Simulation summary

1. BeLiRbTe2 (Cmme): r2SCAN+rVV10 with the gap of HSE06, with independent particles film extinction coefficient at 365 nm 0.00, index of refraction of the film at 365 nm 2.72
2. Mg3MoO6 (R3): DFT (r2SCAN) a-axis lattice thermal conductivity at 600 K (r2SCAN, phonon BTE) 3.57 W/mK, lattice contribution to the thermal conductivity along b at 600 K (Boltzmann transport, r2SCAN meta-GGA) 3.57 W/mK, κ_ph ∥ c (600 K, BTE, r2SCAN) 3.15 W/mK, phonon mean-free-path at a normalised accumulated thermal conductivity of 0.5 at 600 K (Peierls–Boltzmann equation, r²SCAN) 14.8 nm, direction-averaged phonon thermal conductivity of the isotopically pure crystal at 600 K from the Boltzmann transport equation with r2SCAN 3.45 W/mK, τ_4ph⁻¹/τ_tot⁻¹ for heat-carrying modes (r2SCAN-BTE, T = 600 K) 9.6 %
3. ZnCu2SiTe2S2 (Fmm2), temperature: 300: Boltzmann equation in r2SCAN isotropic average of the lattice thermal conductivity tensor at 300 K (Boltzmann transport, r2SCAN meta-GGA) 4.83 W/mK, minimum over directions of the r2SCAN lattice thermal conductivity (LTC) at 300 K 4.06 W/mK, κ_ph anisotropy (most conductive over least conductive direction) at T = 300 K in r2SCAN 1.37, mean fractional phonon linewidth ⟨Γ/ω⟩ at T = 300 K from r²SCAN 2.8 %, wave-like tunneling fraction of the lattice thermal conductivity at 300 K from the Boltzmann transport equation with r2SCAN 1.89 %
4. HfK2O3 (P6_3/mcm): DFT (r2SCAN) shear elastic modulus 43 GPa, Young's modulus 112 GPa
5. Zr2O(AsO4)2 (C2/m): hybrid DFT (HSE06) aa component of the lattice thermal conductivity tensor at 300 K (phonon Boltzmann equation, DFT-HSE06) 4.02 W/mK, κ_lat along the b axis at 300 K from the phonon Boltzmann equation in HSE06 6.90 W/mK, lattice thermal conductivity along the c axis at 300 K (BTE, HSE06) 3.28 W/mK, Λ_50 at 300 K (phonon BTE, HSE06) 36.8 nm, average isotopically pure lattice thermal conductivity at 300 K (BTE, HSE06) 5.00 W/mK, HSE06-BTE ratio of four-phonon to total scattering for heat-conducting modes at T = 300 K 14.9 %
6. Cu2ZnSnS4 (Pmn21): hybrid DFT (HSE06) calculated bandgap energy 1.34 eV
7. CaBi2O6 (P-31m): DFT (r2SCAN) volumetric mass density 6.93 g/cm^3, energy relative to competing phases 29 meV/atom, energy of cohesion 4.08 eV per atom
8. Sn2Sr5As6 (Pbam): r2SCAN+rVV10 highest principal lattice thermal conductivity (LTC) at 300 K from an r2SCAN phonon BTE calculation 2.90 W/mK
9. Pr2NI (P63/mmc), (0001) surface: DFT (r2SCAN) workfunction 3.73 eV
10. Ba2BiO4 (I4/mmm), (112) surface: DFT (r2SCAN) surface energy σ 0.53 J m⁻²
11. Ni3As2 (Ibam): phonons alone in r2SCAN, at 300 K electron mean free path λ at 300 K (r2SCAN, with any SOC correction) 7.6 nm, electron-phonon resistivity ρ_e-ph at T = 300 K 21.56 μΩ·cm
12. Pd6Au5Ge (Immm): DFT (r2SCAN) formation energy from the elements -0.22 eV per atom
13. NaSb (P2_1/c): DFT (r2SCAN) compression modulus 22 GPa
14. NbTa3C4 (Cmmm): DFT (r2SCAN) root-mean-square Fermi speed ⟨v_F²⟩^(1/2) 8.60 10⁵ m/s, unscreened plasma frequency along a 7.02 eV, ω_p,b 7.38 eV, c-axis plasma frequency 7.48 eV
15. Ge4SiS6 (Cc): r2SCAN+rVV10 volumetric mass density 3.26 g/cm^3, energy relative to competing phases 123 meV/atom, energy of cohesion 3.89 eV per atom
16. ScNi2Si2 (I4/mmm): r2SCAN, from the Fermi surface mean free-carrier plasma frequency ω_pl 5.12 eV